At the GGA-PBEsol level, the (10-10) facet of CaGe2 [P63mc] (film thickness 3.5 Å) shows a computed band gap of 0.00 eV.